Calculated properties

crystal & symmetry & system & method & remark & result \\
\hline
LiNa$_2$SbS$_4$ & I-4, no. 82 & - & DFT (LDA) & doubtful & electron effective mass m* 0.86 m₀ \\
Mn2Ge & P63/mmc & +2.25% biaxial strain in the (0001) plane & WC & - & net magnetic moment μ 1.39 μB per atom \\
ZrSiSe$_4$ & I4$_1$/a, no. 88 & - & DFT (r2SCAN) & doubtful: the gap is so narrow that the bands may be crossed or inverted & calculated direct gap E$_g$,dir 0.628 eV \\
PbNiBiF (lead nickel bismuth fluoride) & P4/nmm, no. 129 & -0.75% strain applied along the [001] axis & WC & doubtful: the k-mesh, or the interpolation on it, may be too coarse & electronic DOS in a window of about ±0.2 eV centered on the Fermi energy 0.642 states/eV per atom \\
FeAuClBr$_3$ & P1, no. 1 & - & MACE-MPA-0 (machine-learned potential) & doubtful: it relaxed to a cell whose proportions differ from the given one's by over 8% & G$_{VRH}$ 1.75 GPa; E$_{VRH}$ 3.94 GPa; highest zone-center phonon frequency of the computed cell 384.1 cm⁻¹; isotropic Poisson ratio (VRH) 0.125; speed of sound (longitudinal, polycrystalline) 1.071 km s⁻¹; v$_t$ (polycrystal) 0.701 km s⁻¹ \\
Sc$_2$OsAu intermetallic & P4/mmm, no. 123 & - & HSEsol & - & elastic Debye temperature θ$_D$ 294.9 K \\
Nb$_5$CN$_4$ & R-3m, no. 166 & - & DFT (r2SCAN) & - & E$_{form}$ -1.04 eV per atom \\
La12PdAuIn4 & P-62m & - & r²SCAN+rVV10 & - & mean atomic volume 31.3 Å³/atom \\